| Compound | Space group | Functional | Remark | ΔE_mix vs. P63/mmc Mg and P63/mmc Ag [meV per atom] |
|---|---|---|---|---|
| Mg3Ag | Immm | DFT (r2SCAN) | doubtful: it includes the strain energy of another functional's geometry | -99.70 |